Simulation summary

When Ba2CaRh (Immm) is calculated with r2SCAN+rVV10, the magnetisation is 0.018 T and the spin polarisation at Fermi level is 10 %. We ran r2SCAN on SrNiPt (P63/mmc) and found that its permittivity at 633 nm (ε1) is 3.7 and its permittivity at 633 nm (ε2) is 18. When ZrNbSe4 (P2/m) is calculated with r2SCAN+rVV10, the field gradient Vzz (Zr) is -4.73 ×10²¹ V/m², the field gradient's asymmetry (Zr) is 0.34, the quadrupole coupling size (Zr) is 20.1 MHz, the highest NQR line (Zr) is 5.91 MHz, the field gradient Vzz (Nb) is -6.08 ×10²¹ V/m² and the field gradient's asymmetry (Nb) is 0.35. We ran r2SCAN shifted to the HSE06 gap on CsHo(SeO4)2 (P-3) (remark: 4f levels left out) and found that its onset of direct absorption at 1 per μm is 6.80 eV, its calculated onset above band gap is 0.57 eV, its onset of direct absorption at 10 per μm is 7.30 eV, its direct absorption at 589 nm is 0.00 per μm and its efficiency of an ideal solar cell 0.5 μm thick by direct absorption is 0.0 %. We ran r2SCAN+rVV10 on K3AgAu2Cl9 (P-3m1) and found that its interband ε2 (0.5 eV) is 56, its interband ε2 (0.75 eV) is 16, its interband ε2 (1 eV) is 9.1, its interband ε2 (1.25 eV) is 4.1, its interband ε2 (1.5 eV) is 1.8 and its interband ε2 (2 eV) is 0.88. When La8Sb5Te (I-4) is calculated with r2SCAN+rVV10, the volume is 32.2 Å³/atom. We ran r2SCAN on RbSrTaO4 (P21/m) and found that its formation energy is -2.86 eV/atom. We ran r2SCAN on TlRuF5 (C2/c) and found that its electrons per atom (filled shells, F 2p) is 5.5 and its band centre from the valence band top (filled shells, F 2p) is -4.71 eV. When CsC2O2 (C2/m) is calculated with r2SCAN, the calculated least direct gap is 3.15 eV. When BaAuP (Cmcm) is calculated with r2SCAN+rVV10, the bulk modulus is 43 GPa. We ran r2SCAN on CoRhAs (F-43m) and found that its nearest neighbours (Co–As) is 2.41 Å and its nearest neighbours (Rh–As) is 2.41 Å. When Rb3Ag2CeCl9 (P-3m1) is calculated with r2SCAN+rVV10, the electron density of states mass is 30 m_e, the effective density of conduction states at 300 K is 4.2e+21 per cm³, the distance to the next conduction band is 0.23 eV, the hole mass is 5.3 m_e, the hole density of states mass is 7.9 m_e and the effective density of valence states at 300 K is 5.6e+20 per cm³.